Computed values

ordered GaTe₀.₅Se₀.₅ in R3m, two-dimensional (2D) nanosheet, 1 layer / PBE+D3(BJ) / avg. NN distance r_NN: 2.514 Å / thickness d from the bottommost to the topmost atom: 4.907 Å / unit-cell edge length a: 3.931 Å
orthorhombic osmium diboride(100) surface in Pmmn, 8.6 Å film / DFT-PBEsol / avg. NN distance r_NN: 1.890 Å / slab thickness between the outermost nuclei: 7.042 Å / smallest interatomic separation: 1.710 Å
Ta in Im-3m, (001) surface, 6.6 Å film / DFT-PBEsol / avg. NN distance r_NN: 2.769 Å / slab thickness between the outermost nuclei: 4.666 Å / smallest interatomic separation: 2.769 Å
tungsten mononitride(10-10) surface in P6₃mc, 5.0 Å film / DFT-PBEsol / avg. NN distance r_NN: 1.909 Å / slab thickness between the outermost nuclei: 3.480 Å / smallest interatomic separation: 1.909 Å
rammelsbergite (nickel diarsenide) in Pnnm, (100) facet, 11.7 Å film / DFT-PBEsol / avg. NN distance r_NN: 2.291 Å / slab thickness between the outermost nuclei: 11.23 Å / smallest interatomic separation: 2.242 Å
BaBiO2Br in I4mm, (100) surface, 4.1 Å film / DFT-PBEsol / avg. NN distance r_NN: 2.424 Å / slab thickness between the outermost nuclei: 4.040 Å / smallest interatomic separation: 2.053 Å
InTaS2Se2 in Pm, sheet, 1 layer / PBE+D3(BJ) / avg. NN distance r_NN: 2.518 Å / thickness d from the bottommost to the topmost atom: 3.098 Å / unit-cell edge length a: 3.631 Å / b lattice parameter: 6.723 Å
HfSnTe3S in Pm, sheet, 2 layers / PBE+D3(BJ) / avg. NN distance r_NN: 2.747 Å / thickness d from the bottommost to the topmost atom: 10.02 Å / average interlayer spacing: 6.490 Å
hafnium silicate(110) surface in F-43m, 8.7 Å film / DFT-PBE / avg. NN distance r_NN: 1.686 Å / slab thickness between the outermost nuclei: 8.750 Å / smallest interatomic separation: 1.558 Å
hafnium silicon selenide(100) surface in P4/nmm, 8.9 Å film / DFT-PBE / avg. NN distance r_NN: 2.622 Å / slab thickness between the outermost nuclei: 7.202 Å / smallest interatomic separation: 2.501 Å
WC-type molybdenum phosphide(11-20) surface, 8.1 Å film / DFT-PBE / avg. NN distance r_NN: 2.420 Å / slab thickness between the outermost nuclei: 6.749 Å / smallest interatomic separation: 2.388 Å
behierite (BTaO₄), (110) facet, 13.2 Å film / DFT-PBEsol / avg. NN distance r_NN: 1.569 Å / slab thickness between the outermost nuclei: 12.78 Å / smallest interatomic separation: 1.458 Å